DFT results

| compound | case | method | calculated widest gap near the Fermi level [eV] | calculated gap between filled and empty levels [eV] |
|---|---|---|---|---|
| beryllium selenide BeSe | arsenic substitutional on selenium (As$_\text{Se}$) in a sheet, 5.56% As | TASK | 3.992 | 0.000 |